Relaxed structures from a DFT study of a Ga vacancy near the interface of pseudomorphic Al0.25Ga0.75N on GaN(0001)

They can include metastable forms and reference structures, such as a clean host or a free molecule. Learned potentials proposed many of the starting structures, and made any amorphous part.

A periodic cell (Al20Ga139N160, charge -1), relaxed in r2SCAN:
319
Lattice="12.7344 0 0 0 11.0283 0 0 0 25.7721" pbc="T T T"
N 3.183 2.201 0.446
N 6.389 1.888 0.679
N 9.55 1.855 0.67
N 12.71 1.888 0.679
N 7.963 4.619 0.722
N 11.136 4.619 0.722
N 3.183 7.401 0.731
N 6.372 7.4 0.674
N 9.55 7.372 0.714
N 12.727 7.399 0.674
N 7.962 10.131 0.703
N 11.137 10.131 0.703
N 1.608 10.182 0.675
N 4.757 10.182 0.675
N 1.546 4.68 0.809
N 4.818 4.68 0.808
Ga 1.603 1.032 1.189
Ga 4.762 1.032 1.189
Ga 7.963 0.942 1.321
Ga 11.136 0.941 1.321
Ga 9.55 3.691 1.335
Ga 7.953 6.464 1.336
Ga 11.146 6.464 1.336
Ga 0.006 9.238 1.316
Ga 3.182 9.247 1.323
Ga 6.359 9.238 1.316
Ga 9.55 9.208 1.337
Ga 6.386 3.712 1.371
Ga 12.713 3.712 1.371
Ga 3.182 3.859 1.426
Ga 1.57 6.515 1.364
Ga 4.794 6.515 1.364
N 1.619 0.99 3.193
N 4.745 0.99 3.192
N 7.955 0.953 3.283
N 11.144 0.953 3.283
N 3.182 3.743 3.347
N 6.372 3.712 3.319
N 9.55 3.705 3.297
N 12.727 3.712 3.319
N 1.588 6.49 3.32
N 4.777 6.49 3.32
N 7.953 6.469 3.298
N 11.146 6.469 3.298
N 0.005 9.237 3.278
N 3.182 9.239 3.28
N 6.36 9.237 3.278
N 9.549 9.221 3.295
Ga 0.011 1.868 3.903
Ga 3.183 1.89 3.915
Ga 6.354 1.868 3.903
Ga 9.55 1.868 3.926
Ga 7.965 4.63 3.937
Ga 11.135 4.63 3.937
Ga 3.182 7.407 3.939
Ga 6.37 7.403 3.937
Ga 9.55 7.383 3.929
Ga 12.729 7.403 3.937
Ga 7.957 10.144 3.919
Ga 11.142 10.144 3.919
Ga 1.597 10.174 3.883
Ga 4.768 10.174 3.884
Ga 1.575 4.651 3.95
Ga 4.79 4.651 3.95
N 0.005 1.86 5.866
N 3.183 1.867 5.871
N 6.36 1.86 5.866
N 9.55 1.862 5.883
N 1.587 4.629 5.9
N 4.779 4.629 5.9
N 7.96 4.622 5.892
N 11.14 4.622 5.892
N 3.183 7.388 5.893
N 6.369 7.386 5.891
N 9.55 7.377 5.886
N 12.731 7.386 5.891
N 1.591 10.15 5.853
N 4.774 10.15 5.853
N 7.958 10.135 5.877
N 11.141 10.135 5.877
Ga 1.593 0.947 6.518
Ga 4.772 0.947 6.518
Ga 7.954 0.943 6.514
Ga 11.145 0.943 6.514
Ga 3.182 3.705 6.521
Ga 6.367 3.697 6.522
Ga 9.55 3.699 6.526
Ga 12.732 3.697 6.522
Ga 1.59 6.467 6.529
Ga 4.775 6.468 6.529
Ga 7.958 6.46 6.527
Ga 11.141 6.46 6.527
Ga 0.003 9.225 6.514
Ga 3.182 9.231 6.507
Ga 6.361 9.225 6.514
Ga 9.55 9.215 6.52
N 1.591 0.933 8.471
N 4.773 0.933 8.471
N 7.956 0.932 8.47
N 11.143 0.932 8.47
N 3.182 3.688 8.475
N 6.366 3.686 8.478
N 9.55 3.688 8.479
N 12.733 3.686 8.478
N 1.591 6.448 8.481
N 4.774 6.448 8.481
N 7.957 6.446 8.48
N 11.142 6.446 8.48
N 0.002 9.207 8.47
N 3.182 9.209 8.468
N 6.362 9.207 8.47
N 9.549 9.204 8.477
Ga -0.001 1.847 9.119
Ga 6.365 1.847 9.119
Ga 9.55 1.847 9.114
Ga 3.182 1.85 9.116
Ga 1.592 4.607 9.117
Ga 4.773 4.607 9.117
Ga 7.958 4.606 9.119
Ga 11.141 4.606 9.119
Ga -0.001 7.367 9.116
Ga 3.182 7.369 9.118
Ga 6.366 7.367 9.116
Ga 9.55 7.362 9.118
Ga 1.591 10.124 9.118
Ga 4.774 10.124 9.118
Ga 7.955 10.122 9.115
Ga 11.144 10.122 9.115
N 0.001 1.832 11.072
N 3.183 1.835 11.065
N 6.364 1.832 11.072
N 9.55 1.833 11.065
N 1.593 4.593 11.07
N 4.771 4.593 11.07
N 7.958 4.592 11.072
N 11.141 4.592 11.072
N 9.55 7.346 11.07
N -0.001 7.351 11.066
N 3.183 7.351 11.072
N 6.366 7.351 11.066
N 1.59 10.109 11.071
N 4.775 10.109 11.071
N 7.954 10.108 11.07
N 11.145 10.108 11.07
Ga 1.594 0.916 11.722
Ga 4.771 0.916 11.722
Ga 7.958 0.916 11.718
Ga 11.142 0.916 11.718
Ga 0.001 3.671 11.71
Ga 3.182 3.669 11.72
Ga 6.364 3.671 11.71
Ga 9.55 3.67 11.716
Ga 1.59 6.429 11.716
Ga 4.775 6.429 11.716
Ga 7.955 6.43 11.716
Ga 11.144 6.43 11.716
Ga 0.001 9.185 11.719
Ga 3.182 9.188 11.713
Ga 6.364 9.185 11.719
Ga 9.55 9.186 11.703
N 9.549 9.17 13.645
N 1.625 0.92 13.676
N 4.74 0.92 13.676
N 7.986 0.919 13.673
N 11.113 0.919 13.673
N 3.182 3.618 13.672
N 9.549 3.622 13.669
N 0.002 3.656 13.652
N 6.363 3.656 13.653
N 1.56 6.429 13.67
N 4.804 6.429 13.67
N 7.926 6.432 13.669
N 11.173 6.433 13.669
N 0.003 9.137 13.675
N 6.362 9.137 13.675
N 3.182 9.175 13.656
Ga 0.005 1.817 14.308
Al 3.183 1.82 14.299
Ga 6.36 1.817 14.308
Al 9.55 1.819 14.281
Ga 1.596 4.572 14.308
Ga 4.769 4.572 14.308
Ga 7.956 4.574 14.297
Ga 11.143 4.574 14.297
Al 0.001 7.329 14.283
Ga 3.182 7.33 14.297
Al 6.364 7.329 14.283
Ga 9.55 7.33 14.297
Ga 1.592 10.095 14.311
Ga 4.773 10.095 14.311
Ga 7.958 10.088 14.295
Ga 11.141 10.088 14.295
N 3.183 1.807 16.189
N 9.55 1.806 16.167
N 7.925 4.543 16.244
N 11.174 4.543 16.244
N 0.001 7.314 16.169
N 6.364 7.314 16.169
N 3.183 7.352 16.24
N 9.55 7.351 16.247
N 7.991 10.055 16.242
N 11.108 10.055 16.242
N 0.008 1.836 16.26
N 6.357 1.836 16.26
N 1.568 4.539 16.254
N 4.796 4.539 16.254
N 1.622 10.067 16.264
N 4.743 10.067 16.264
Ga 1.614 0.9 16.908
Ga 4.751 0.9 16.908
Ga 7.964 0.887 16.853
Ga 11.135 0.887 16.853
Al 0.004 3.646 16.862
Ga 3.182 3.627 16.919
Al 6.36 3.645 16.862
Ga 9.55 3.637 16.863
Ga 1.588 6.395 16.873
Ga 4.776 6.395 16.873
Ga 7.948 6.399 16.865
Ga 11.151 6.399 16.865
Al 3.182 9.147 16.853
Ga 6.368 9.141 16.856
Ga 12.731 9.141 16.856
Al 9.549 9.151 16.852
N 6.367 3.633 18.733
N 12.731 3.633 18.733
N 3.182 9.128 18.733
N 9.549 9.137 18.739
N 7.997 0.884 18.799
N 11.103 0.884 18.799
N 9.549 3.592 18.809
N 1.561 6.403 18.808
N 4.803 6.404 18.808
N 7.924 6.401 18.815
N 11.175 6.401 18.815
N 6.375 9.094 18.801
N 12.724 9.094 18.801
N 1.643 0.904 18.878
N 4.722 0.903 18.878
N 3.182 3.575 18.861
Ga 6.382 1.816 19.402
Al 9.55 1.792 19.407
Ga 12.718 1.816 19.402
Ga 7.942 4.537 19.434
Ga 11.157 4.537 19.434
Al 0.009 7.288 19.432
Ga 3.182 7.289 19.435
Al 6.356 7.288 19.432
Ga 9.55 7.304 19.424
Ga 1.595 10.035 19.395
Ga 4.769 10.035 19.395
Ga 7.963 10.054 19.413
Ga 11.136 10.054 19.413
Ga 1.597 4.537 19.513
Ga 4.768 4.537 19.513
Al 3.183 1.834 19.62
N 9.55 1.785 21.294
N 6.375 7.292 21.317
N 12.724 7.292 21.317
N 1.599 9.952 21.337
N 4.766 9.951 21.337
N 6.413 1.825 21.35
N 12.687 1.825 21.35
N 7.951 4.509 21.389
N 11.148 4.509 21.389
N 1.442 4.564 21.372
N 4.923 4.564 21.372
N 3.182 7.311 21.389
N 9.55 7.332 21.381
N 7.997 10.037 21.371
N 11.102 10.037 21.371
N 3.183 1.642 21.55
Ga 1.476 0.768 21.858
Ga 4.889 0.768 21.858
Ga 7.984 0.87 21.964
Ga 11.115 0.87 21.964
Al 0.021 3.643 21.972
Al 6.343 3.643 21.972
Ga 9.55 3.614 21.976
Ga 1.598 6.306 21.983
Ga 4.766 6.306 21.983
Ga 7.944 6.367 21.97
Ga 11.155 6.367 21.97
Al 3.182 9.098 21.954
Ga 6.387 9.091 21.967
Al 9.55 9.131 21.969
Ga 12.712 9.091 21.967
Al 3.182 1.742 23.55
N 1.552 0.841 23.825
N 4.813 0.841 23.825
N 8.004 0.897 23.926
N 11.095 0.897 23.926
N 0.007 3.632 23.888
N 6.357 3.632 23.888
N 9.55 3.597 23.944
N 7.92 6.411 23.941
N 11.179 6.411 23.941
N 3.182 9.128 23.854
N 6.366 9.088 23.931
N 12.733 9.088 23.931
N 9.55 9.15 23.867
N 1.58 6.341 23.978
N 4.785 6.341 23.978
Ga 6.366 1.799 24.487
Al 9.55 1.805 24.539
Ga 12.733 1.799 24.487
Ga 7.953 4.557 24.532
Ga 11.146 4.557 24.532
Al 0.013 7.294 24.54
Ga 3.182 7.297 24.537
Al 6.352 7.294 24.54
Ga 9.55 7.319 24.524
Ga 1.597 10.065 24.486
Ga 4.768 10.065 24.486
Ga 7.958 10.068 24.515
Ga 11.141 10.068 24.515
Ga 1.573 4.485 24.645
Ga 4.792 4.485 24.645
N 3.182 3.152 24.754

A periodic cell (Al20Ga139N160, charge -1), relaxed in r2SCAN:
319
Lattice="12.7344 0 0 0 11.0283 0 0 0 25.7721" pbc="T T T"
N 3.182 1.821 0.678
N 6.367 1.84 0.721
N 9.549 1.839 0.675
N 12.73 1.841 0.722
N 1.57 4.606 0.724
N 4.789 4.605 0.72
N 7.958 4.596 0.719
N 11.137 4.596 0.72
N 3.182 7.357 0.718
N 6.369 7.356 0.671
N 9.549 7.356 0.716
N 12.727 7.357 0.672
N 1.589 10.107 0.717
N 4.774 10.107 0.717
N 7.96 10.11 0.719
N 11.137 10.111 0.719
Ga 1.594 0.921 1.336
Ga 4.769 0.921 1.335
Ga 7.961 0.924 1.338
Ga 11.135 0.924 1.339
Ga 3.18 3.674 1.293
Ga 6.364 3.68 1.345
Ga 9.547 3.672 1.338
Ga 12.731 3.68 1.347
Ga 1.582 6.439 1.334
Ga 4.78 6.438 1.332
Ga 7.952 6.437 1.336
Ga 11.145 6.438 1.337
Ga 3.182 9.192 1.346
Ga 6.366 9.185 1.336
Ga 9.549 9.191 1.349
Ga 12.731 9.186 1.336
N 1.589 0.921 3.298
N 4.773 0.921 3.297
N 7.959 0.921 3.298
N 11.137 0.921 3.299
N 3.181 3.676 3.278
N 6.367 3.677 3.304
N 9.548 3.675 3.299
N 12.729 3.677 3.306
N 1.587 6.439 3.297
N 4.775 6.439 3.296
N 7.955 6.436 3.297
N 11.142 6.436 3.297
N 3.181 9.193 3.303
N 6.366 9.19 3.297
N 9.549 9.191 3.305
N 12.731 9.19 3.297
Ga 3.182 1.845 3.923
Ga 6.365 1.839 3.928
Ga 9.549 1.84 3.934
Ga 12.732 1.839 3.929
Ga 1.594 4.596 3.918
Ga 4.768 4.595 3.918
Ga 7.957 4.597 3.929
Ga 11.14 4.597 3.93
Ga 3.182 7.354 3.927
Ga 6.365 7.354 3.932
Ga 9.549 7.352 3.93
Ga 12.732 7.354 3.933
Ga 1.589 10.112 3.929
Ga 4.774 10.112 3.928
Ga 7.956 10.111 3.93
Ga 11.141 10.111 3.93
N 3.182 1.84 5.884
N 6.366 1.839 5.887
N 9.549 1.839 5.891
N 12.732 1.839 5.888
N 1.591 4.597 5.882
N 4.773 4.596 5.882
N 7.957 4.597 5.888
N 11.14 4.597 5.888
N 3.182 7.354 5.886
N 6.366 7.354 5.889
N 9.549 7.353 5.888
N 12.732 7.354 5.89
N 1.59 10.111 5.887
N 4.774 10.111 5.887
N 7.957 10.111 5.888
N 11.141 10.111 5.888
Ga 1.591 0.921 6.519
Ga 4.773 0.921 6.519
Ga 7.956 0.92 6.522
Ga 11.141 0.92 6.522
Ga -0.001 3.678 6.519
Ga 3.182 3.678 6.517
Ga 6.364 3.678 6.519
Ga 9.549 3.678 6.522
Ga 1.59 6.433 6.519
Ga 4.773 6.433 6.519
Ga 7.957 6.434 6.522
Ga 11.14 6.435 6.522
Ga 3.182 9.191 6.521
Ga 6.365 9.192 6.522
Ga 9.549 9.192 6.522
Ga 12.733 9.192 6.522
N 1.59 0.92 8.475
N 4.774 0.92 8.475
N 7.957 0.92 8.477
N 11.141 0.92 8.477
N 3.182 3.678 8.474
N 6.365 3.678 8.477
N 9.549 3.678 8.477
N 12.732 3.678 8.478
N 1.59 6.434 8.475
N 4.773 6.434 8.475
N 7.957 6.434 8.477
N 11.14 6.434 8.477
N 3.182 9.191 8.479
N 6.365 9.191 8.477
N 9.549 9.191 8.48
N 12.732 9.192 8.477
Ga 3.182 1.84 9.11
Ga 6.365 1.838 9.113
Ga 9.549 1.839 9.112
Ga 12.733 1.838 9.114
Ga 1.591 4.597 9.113
Ga 4.772 4.597 9.113
Ga 7.958 4.597 9.114
Ga 11.14 4.597 9.114
Ga 3.182 7.352 9.113
Ga 6.365 7.353 9.112
Ga 9.549 7.352 9.116
Ga 12.733 7.353 9.112
Ga 1.589 10.111 9.114
Ga 4.775 10.111 9.113
Ga 7.956 10.111 9.115
Ga 11.142 10.111 9.115
N 3.182 1.839 11.062
N 6.366 1.836 11.068
N 9.549 1.839 11.064
N 12.733 1.836 11.068
N 1.593 4.598 11.067
N 4.771 4.598 11.067
N 7.96 4.598 11.069
N 11.138 4.598 11.069
N 3.182 7.35 11.067
N 6.366 7.353 11.063
N 9.549 7.35 11.07
N 12.733 7.353 11.064
N 1.588 10.111 11.068
N 4.777 10.111 11.068
N 7.956 10.111 11.069
N 11.143 10.111 11.07
Ga 1.592 0.921 11.71
Ga 4.772 0.921 11.709
Ga 7.959 0.92 11.71
Ga 11.139 0.92 11.71
Ga 3.182 3.675 11.709
Ga 6.365 3.677 11.698
Ga 9.549 3.675 11.711
Ga 12.733 3.677 11.698
Ga 1.589 6.435 11.71
Ga 4.775 6.435 11.71
Ga 7.956 6.435 11.711
Ga 11.143 6.435 11.712
Ga 3.182 9.191 11.698
Ga 6.366 9.189 11.711
Ga 9.549 9.191 11.702
Ga 12.733 9.189 11.711
N 6.366 3.677 13.641
N 12.732 3.677 13.642
N 3.182 9.191 13.641
N 9.549 9.19 13.646
N 1.621 0.937 13.665
N 4.743 0.937 13.665
N 7.99 0.936 13.666
N 11.109 0.936 13.666
N 3.182 3.641 13.663
N 9.549 3.64 13.667
N 1.559 6.452 13.666
N 4.805 6.452 13.666
N 7.927 6.452 13.668
N 11.172 6.452 13.668
N 6.366 9.154 13.667
N 12.732 9.155 13.667
Al 3.182 1.84 14.274
Ga 6.367 1.839 14.285
Al 9.55 1.838 14.276
Ga 12.732 1.839 14.286
Ga 1.59 4.596 14.289
Ga 4.773 4.596 14.289
Ga 7.957 4.595 14.29
Ga 11.142 4.595 14.29
Al -0.001 7.352 14.277
Ga 3.182 7.354 14.289
Al 6.366 7.352 14.277
Ga 9.55 7.352 14.293
Ga 1.591 10.109 14.288
Ga 4.773 10.109 14.288
Ga 7.958 10.109 14.291
Ga 11.141 10.109 14.291
N 3.182 1.84 16.162
N 9.55 1.837 16.166
N 6.369 1.873 16.232
N 12.73 1.874 16.234
N 1.559 4.578 16.237
N 4.804 4.578 16.237
N 7.927 4.577 16.24
N 11.172 4.577 16.241
N 3.182 7.391 16.238
N 6.367 7.352 16.166
N 9.55 7.386 16.245
N 12.732 7.352 16.166
N 1.622 10.09 16.238
N 4.743 10.09 16.237
N 7.989 10.09 16.243
N 11.11 10.09 16.243
Ga 1.595 0.924 16.846
Ga 4.77 0.923 16.846
Al 0 3.675 16.847
Al 6.364 3.675 16.845
Al 9.549 9.189 16.85
Ga 7.963 0.923 16.853
Ga 11.136 0.923 16.854
Ga 3.181 3.671 16.858
Ga 9.549 3.668 16.855
Ga 1.586 6.436 16.855
Ga 4.779 6.437 16.854
Ga 7.949 6.435 16.856
Ga 11.15 6.435 16.857
Ga 0.001 9.182 16.856
Al 3.182 9.192 16.851
Ga 6.364 9.182 16.855
N 6.368 3.669 18.723
N 12.732 3.671 18.727
N 3.183 9.197 18.738
N 9.55 9.186 18.738
N 1.615 0.939 18.788
N 4.751 0.938 18.786
N 7.993 0.934 18.805
N 11.107 0.935 18.806
N 3.182 3.64 18.804
N 9.549 3.635 18.805
N 7.923 6.448 18.809
N 11.177 6.449 18.809
N 1.562 6.455 18.797
N 4.803 6.457 18.796
N 0 9.151 18.807
N 6.365 9.151 18.806
Ga 0.002 1.848 19.415
Al 3.185 1.839 19.417
Ga 6.364 1.847 19.414
Al 9.55 1.836 19.414
Ga 1.595 4.584 19.448
Ga 4.772 4.583 19.443
Ga 7.944 4.584 19.418
Ga 11.155 4.584 19.419
Al 0.007 7.347 19.418
Al 6.36 7.347 19.418
Ga 3.183 7.36 19.416
Ga 9.55 7.353 19.418
Ga 1.598 10.116 19.422
Ga 4.768 10.116 19.423
Ga 7.962 10.103 19.415
Ga 11.137 10.103 19.416
N 3.185 1.654 21.235
N 9.55 1.831 21.302
N 1.371 4.678 21.324
N 4.989 4.668 21.315
N 6.379 7.368 21.305
N 12.726 7.368 21.305
N 6.378 1.869 21.369
N 12.723 1.872 21.371
N 7.947 4.571 21.373
N 11.149 4.571 21.374
N 3.184 7.401 21.371
N 9.55 7.388 21.374
N 1.611 10.084 21.376
N 4.758 10.083 21.376
N 7.997 10.09 21.372
N 11.102 10.09 21.372
Ga 4.76 0.948 21.977
Ga 7.964 0.919 21.976
Ga 11.135 0.92 21.977
Ga 1.609 0.954 21.979
Al 6.369 3.665 21.984
Ga 9.549 3.657 21.983
Al 12.726 3.669 21.988
Ga 1.597 6.431 21.982
Ga 4.77 6.423 21.976
Ga 7.947 6.43 21.972
Ga 11.153 6.432 21.972
Al 3.185 9.2 21.974
Ga 6.37 9.185 21.979
Al 9.549 9.187 21.977
Ga 12.73 9.19 21.98
N 1.618 0.938 23.938
N 4.744 0.938 23.938
N 7.993 0.938 23.936
N 11.104 0.939 23.937
N 9.547 3.632 23.941
N 6.374 3.673 23.877
N 12.719 3.674 23.88
N 1.552 6.469 23.938
N 4.811 6.466 23.934
N 7.923 6.452 23.934
N 11.175 6.453 23.934
N 3.182 9.195 23.871
N 6.37 9.153 23.938
N 9.549 9.19 23.872
N 12.727 9.154 23.938
N 3.175 3.649 24.125
Ga 0.001 1.845 24.535
Al 3.181 1.846 24.523
Ga 6.362 1.844 24.534
Al 9.548 1.837 24.546
Ga 1.593 4.595 24.503
Ga 4.764 4.593 24.497
Ga 7.951 4.592 24.534
Ga 11.143 4.593 24.536
Ga 3.183 7.358 24.53
Al 6.365 7.353 24.54
Ga 9.549 7.355 24.53
Al 12.732 7.355 24.541
Ga 1.593 10.111 24.529
Ga 4.771 10.111 24.529
Ga 7.961 10.109 24.534
Ga 11.136 10.109 24.535

A periodic cell (Al20Ga139N160, charge +1), relaxed in r2SCAN:
319
Lattice="12.7344 0 0 0 11.0283 0 0 0 25.7721" pbc="T T T"
N 3.179 1.805 0.682
N 6.362 1.838 0.729
N 9.544 1.835 0.679
N 12.727 1.833 0.729
N 1.567 4.603 0.714
N 4.788 4.6 0.711
N 7.959 4.591 0.713
N 11.141 4.589 0.718
N 9.55 7.349 0.716
N 3.18 7.352 0.723
N 6.368 7.352 0.669
N 12.729 7.352 0.677
N 1.587 10.1 0.721
N 4.772 10.1 0.731
N 7.958 10.107 0.72
N 11.137 10.101 0.725
Ga 3.183 3.669 1.299
Ga 4.785 6.423 1.345
Ga 7.95 6.43 1.346
Ga 1.597 0.916 1.359
Ga 4.762 0.919 1.359
Ga 7.959 0.919 1.357
Ga 11.128 0.917 1.357
Ga 0 3.679 1.364
Ga 6.358 3.687 1.358
Ga 9.545 3.669 1.351
Ga 1.582 6.426 1.352
Ga 11.143 6.43 1.352
Ga 3.177 9.185 1.372
Ga 6.369 9.175 1.355
Ga 9.545 9.183 1.365
Ga 12.729 9.18 1.359
N 1.588 0.916 3.306
N 4.773 0.917 3.307
N 7.959 0.918 3.304
N 11.136 0.917 3.304
N 3.18 3.672 3.277
N 6.367 3.675 3.308
N 9.549 3.673 3.301
N 12.73 3.673 3.31
N 1.588 6.435 3.302
N 4.775 6.436 3.299
N 7.955 6.433 3.297
N 11.143 6.432 3.3
N 3.18 9.19 3.312
N 6.366 9.187 3.303
N 9.548 9.188 3.309
N 12.732 9.186 3.305
Ga 3.181 1.844 3.935
Ga 6.365 1.839 3.941
Ga 9.548 1.838 3.945
Ga 12.731 1.836 3.943
Ga 1.596 4.591 3.93
Ga 4.767 4.592 3.928
Ga 7.957 4.595 3.939
Ga 11.14 4.593 3.942
Ga -0.001 7.349 3.946
Ga 3.183 7.349 3.941
Ga 6.365 7.349 3.943
Ga 9.548 7.348 3.94
Ga 1.588 10.109 3.946
Ga 4.775 10.109 3.943
Ga 7.956 10.108 3.943
Ga 11.14 10.107 3.944
N 3.182 1.84 5.89
N 6.367 1.839 5.893
N 9.55 1.839 5.895
N 12.733 1.838 5.894
N 1.592 4.596 5.887
N 4.773 4.596 5.885
N 7.959 4.597 5.892
N 11.142 4.597 5.893
N -0.001 7.353 5.895
N 3.183 7.353 5.893
N 6.367 7.353 5.894
N 9.55 7.353 5.892
N 1.59 10.11 5.896
N 4.775 10.11 5.894
N 7.958 10.11 5.894
N 11.142 10.11 5.894
Ga 1.591 0.921 6.528
Ga 4.774 0.921 6.526
Ga 7.958 0.92 6.529
Ga 11.142 0.92 6.53
Ga 0.001 3.678 6.526
Ga 3.183 3.678 6.525
Ga 6.365 3.679 6.524
Ga 9.55 3.678 6.528
Ga 1.592 6.432 6.526
Ga 4.774 6.432 6.525
Ga 7.959 6.434 6.527
Ga 11.141 6.434 6.529
Ga -0.001 9.191 6.531
Ga 3.183 9.191 6.529
Ga 6.366 9.191 6.529
Ga 9.55 9.191 6.53
N 1.592 0.922 8.482
N 4.775 0.922 8.48
N 7.96 0.922 8.482
N 11.143 0.922 8.483
N 0.001 3.68 8.483
N 3.184 3.68 8.48
N 6.368 3.68 8.481
N 9.552 3.679 8.481
N 1.592 6.436 8.481
N 4.776 6.437 8.48
N 7.96 6.437 8.48
N 11.143 6.437 8.482
N 0 9.194 8.484
N 3.184 9.194 8.484
N 6.368 9.195 8.481
N 9.551 9.193 8.485
Ga 0 1.84 9.114
Ga 3.184 1.842 9.111
Ga 6.367 1.84 9.111
Ga 9.551 1.842 9.113
Ga 1.594 4.6 9.114
Ga 4.775 4.6 9.113
Ga 7.962 4.6 9.112
Ga 11.142 4.6 9.114
Ga 0 7.356 9.113
Ga 3.184 7.355 9.113
Ga 6.369 7.357 9.11
Ga 9.552 7.354 9.116
Ga 1.591 10.114 9.116
Ga 4.777 10.114 9.114
Ga 7.959 10.114 9.116
Ga 11.144 10.113 9.117
N 0 1.841 11.073
N 3.185 1.844 11.068
N 6.369 1.839 11.068
N 9.552 1.844 11.068
N 1.596 4.603 11.073
N 4.776 4.604 11.071
N 7.966 4.603 11.068
N 11.143 4.603 11.072
N 0.001 7.359 11.068
N 3.184 7.358 11.07
N 6.372 7.361 11.064
N 9.554 7.355 11.073
N 1.591 10.116 11.075
N 4.779 10.116 11.072
N 7.959 10.116 11.073
N 11.146 10.115 11.075
Ga 1.593 0.925 11.702
Ga 4.777 0.925 11.701
Ga 7.962 0.926 11.704
Ga 11.141 0.925 11.705
Ga 0 3.682 11.69
Ga 3.186 3.681 11.701
Ga 6.374 3.681 11.684
Ga 9.554 3.681 11.703
Ga 1.592 6.443 11.702
Ga 4.78 6.446 11.697
Ga 7.96 6.44 11.703
Ga 11.146 6.44 11.707
Ga 0.001 9.194 11.707
Ga 3.186 9.198 11.695
Ga 6.369 9.196 11.705
Ga 9.552 9.195 11.695
N 0 3.682 13.642
N 6.38 3.681 13.632
N 3.186 9.202 13.649
N 9.552 9.196 13.646
N 1.622 0.944 13.668
N 4.747 0.944 13.665
N 7.991 0.945 13.668
N 11.111 0.941 13.67
N 9.557 3.648 13.666
N 3.189 3.651 13.668
N 1.564 6.463 13.667
N 4.811 6.472 13.657
N 7.932 6.46 13.665
N 11.178 6.459 13.673
N 0.003 9.161 13.673
N 6.369 9.168 13.669
Ga 4.796 4.614 14.244
Al 3.186 1.843 14.252
Ga 6.369 1.847 14.272
Al 9.55 1.847 14.263
Ga 12.732 1.844 14.27
Ga 1.589 4.607 14.26
Ga 7.967 4.604 14.272
Ga 11.145 4.603 14.278
Al 0.003 7.36 14.27
Ga 3.188 7.363 14.274
Al 6.375 7.365 14.262
Ga 9.553 7.358 14.28
Ga 1.593 10.117 14.277
Ga 4.779 10.12 14.28
Ga 7.962 10.118 14.278
Ga 11.142 10.113 14.277
N 3.183 1.845 16.154
N 9.546 1.848 16.161
N 6.364 1.882 16.238
N 12.727 1.877 16.236
N 1.56 4.59 16.226
N 4.845 4.609 16.19
N 7.944 4.588 16.23
N 11.181 4.584 16.242
N 0.007 7.36 16.176
N 3.185 7.403 16.24
N 6.38 7.371 16.157
N 9.558 7.392 16.241
N 1.623 10.104 16.246
N 7.994 10.101 16.24
N 11.112 10.091 16.241
N 4.747 10.109 16.251
Ga 3.227 3.71 16.733
Ga 1.589 0.935 16.817
Ga 4.769 0.94 16.831
Ga 7.963 0.93 16.834
Ga 11.123 0.922 16.824
Al 0.002 3.677 16.819
Al 6.383 3.692 16.82
Ga 9.556 3.678 16.84
Ga 1.595 6.447 16.825
Ga 7.957 6.443 16.839
Ga 11.151 6.442 16.84
Ga 4.796 6.455 16.826
Ga 0 9.193 16.84
Al 3.186 9.204 16.835
Ga 6.374 9.194 16.839
Al 9.549 9.191 16.834
N 0.019 3.662 18.732
N 3.267 3.708 18.651
N 6.397 3.683 18.702
N 3.183 9.213 18.737
N 9.543 9.184 18.731
N 7.978 0.943 18.797
N 11.08 0.921 18.783
N 1.614 0.968 18.808
N 4.706 0.984 18.842
N 9.571 3.643 18.802
N 1.577 6.439 18.83
N 4.819 6.492 18.771
N 7.928 6.458 18.799
N 11.189 6.454 18.808
N 0.011 9.157 18.812
N 6.362 9.178 18.803
Al 3.158 1.967 19.236
Ga 1.672 4.556 19.245
Al 9.536 1.842 19.393
Ga 12.677 1.817 19.393
Ga 6.368 1.877 19.383
Ga 4.832 4.632 19.43
Ga 7.962 4.596 19.41
Ga 11.167 4.593 19.399
Al 0.01 7.35 19.394
Ga 3.213 7.373 19.386
Al 6.372 7.367 19.405
Ga 9.551 7.352 19.406
Ga 1.603 10.128 19.398
Ga 4.77 10.135 19.385
Ga 7.965 10.114 19.404
Ga 11.123 10.093 19.394
N 2.38 2.499 21.019
N 1.716 3.557 21.075
N 9.521 1.84 21.285
N 6.373 1.898 21.35
N 4.935 4.65 21.29
N 0.014 7.351 21.294
N 6.38 7.38 21.292
N 12.56 1.753 21.362
N 7.973 4.566 21.365
N 11.251 4.56 21.361
N 3.218 7.448 21.353
N 9.565 7.362 21.366
N 11.078 10.044 21.355
N 1.637 10.139 21.368
N 4.751 10.134 21.358
N 7.996 10.098 21.369
Ga 11.023 0.85 21.999
Ga 1.437 0.931 22.03
Ga 7.986 0.926 21.983
Al 12.647 3.492 22.021
Al 6.341 3.725 21.966
Ga 9.563 3.667 21.979
Ga 4.802 6.378 21.969
Ga 7.947 6.42 21.965
Ga 11.153 6.413 21.989
Ga 6.401 9.155 21.986
Al 9.534 9.152 21.979
Ga 12.707 9.226 21.98
Al 3.207 9.256 21.99
Ga 5.064 0.808 22.111
Ga 1.626 6.803 22.098
N 1.611 0.932 23.936
N 4.74 0.932 23.947
N 7.981 0.939 23.932
N 11.083 0.918 23.946
N 9.56 3.629 23.929
N 6.374 3.679 23.861
N 12.731 3.656 23.864
N 7.923 6.45 23.922
N 11.178 6.445 23.932
N 1.555 6.454 23.933
N 4.813 6.456 23.924
N 12.73 9.143 23.925
N 3.179 9.19 23.87
N 6.361 9.153 23.933
N 9.541 9.179 23.868
N 3.174 3.618 24.027
Al 3.169 1.883 24.546
Ga 1.636 4.539 24.515
Ga 4.727 4.561 24.487
Ga 7.948 4.591 24.535
Ga 11.147 4.585 24.55
Al 6.364 7.339 24.546
Ga 9.54 7.345 24.543
Al 9.54 1.838 24.563
Ga 12.713 1.828 24.572
Ga 6.38 1.882 24.572
Ga 3.222 7.347 24.564
Al 12.712 7.348 24.571
Ga 1.592 10.099 24.558
Ga 4.767 10.083 24.577
Ga 7.959 10.105 24.55
Ga 11.122 10.091 24.558
